Computed values

We ran RPBE-D3//r2SCAN+rVV10 on WCl₅ on the fluorinated (001) surface of monoclinic HfO₂ carrying 7.6 bridging F atoms per nm² (non-dissociative adsorption, θ = 0.95 nm⁻²) (remark: not checked against measurements; one of several forms of this termination; the surface is metastable, as it has a lower form) and found that its adsorption energy (negative if bound) is -1.03 eV.
When an unsupported 8-cation-layer ZrO₂ (010) slab cleaved from the centrosymmetric orthorhombic Pbcn phase (clean slab, indexed to a 5.0 × 5.6 × 5.2 Å bulk cell) is calculated with one-shot HSE06 on r2SCAN+rVV10 orbitals and geometries (remark: not checked against measurements; the Pbcn crystal isn't quite a minimum; the film left that phase as it relaxed, and what it became depends on the search), the excess energy per surface area (mean of both faces, relative to the crystal) is 1.207 J/m² and the energy relative to the bulk monoclinic (P21/c) phase is 354.0 meV per cation.
We ran PBEsol on cubic molybdenum (No. 229) (sheared along [1̄1̄1] on the (112) plane with hydrostatic pressure held at 4 GPa, remaining stresses relaxed, stress and strain referenced to the hydrostatically compressed crystal) and found that its true shear stress (at 1.4% shear strain) is 2.07 GPa, its true shear stress (at 3.5% shear strain) is 5.05 GPa, its true shear stress (at 7% shear strain) is 9.53 GPa, its true shear stress (at 10.5% shear strain) is 13.4 GPa, its true shear stress (at 14% shear strain) is 15.9 GPa and its true shear stress (at 17.5% shear strain) is 17.0 GPa.
When silicon–fluorine bond cleavage in SiF₃-F by NH₃ under aqueous conditions (associative attack at 1 molar etchant, with 3 more water molecules included explicitly) is calculated with r2SCAN-D4/SMD//B3LYP-D4 (remark: this method missed its lab check), the Gibbs energy of the fourth transition state relative to the separated reactants (Si-F breaks and 3 H transfers, 25 °C) is 6.1 kJ/mol and the Gibbs energy of the product complex relative to the separated reactants (25 °C) is -14.0 kJ/mol.
We ran HSE06 on a cobalt atom occupying a gallium lattice site (Co_Ga) in alpha-gallium(III) nitride (charge 0, spin 2, about Cs symmetry, nucleus: Ga with 4 N at 1.94 to 1.96 Å, 3.18 Å from the atom with the most spin) (remark: the isotropic part lacks core polarization) and found that its principal ⁶⁹Ga hyperfine value (smallest in size) is 1.55 MHz, its principal ⁶⁹Ga hyperfine value (middle in size) is 2.50 MHz and its principal ⁶⁹Ga hyperfine value (largest in size) is 5.93 MHz.
When an O atom (bonded to 2 Ga and 1 Zn; 3.14 Å from the defect) at an O vacancy holding one H (charge +1; as H on metal; the missing O was bonded to 1 Ga and 2 Zn; nearest metals Zn at 1.8 Å, Zn at 2.6 Å, Ga at 3.5 Å, Zn at 3.6 Å and Zn at 3.6 Å) in InGaZnO₄ in the amorphous state is calculated with HSE06 on r2SCAN geometries (remark: such values missed their lab check; a learned potential made the glass; includes a lasting rearrangement of the glass), the quadrupole coupling C_Q of ¹⁷O is 4.80 MHz.
When the decomposition SiH₃* → SiH₂* + H* over Ni-terminated δ-Ni₂Si(100), indexed with b < a < c is calculated with rev-vdW-DF2, the Si-H distance in the transition state (breaking bond) is 2.37 Å, the magnitude of the transition state's imaginary frequency (rigid slab) is 535 cm-1, the net Bader charge on the adsorbate in the transition state is 0.16 e and the zero-point correction to the forward barrier is -0.07 eV.
When surface V_Si on Pd₂Si(101̄0) (Fe₂P prototype, Pd/Si termination) (unreconstructed surface, lowest-energy termination) is calculated with PBEsol + transition-state theory with r2SCAN vibrations (remark: the same calculation in r2SCAN missed its lab check on pure metals' adatoms; the vibrations may not be converged with the k-points; the crystal distorts easily, so it may depend on the cell; may be far off, as the crystal is nearly unstable), the log10 of the defect's own diffusion coefficient in cm²/s at 300 °C (along [001]) is -15.2, the log10 of the surface mass-transport diffusivity δD in cm³/s at 100 °C (along [001], stoichiometric crystal) is -38.6, the log10 of the surface mass-transport diffusivity δD in cm³/s at 300 °C (along [001], stoichiometric crystal) is -28.8 and the log10 of the surface mass-transport diffusivity δD in cm³/s at 400 °C (along [001], stoichiometric crystal) is -26.0.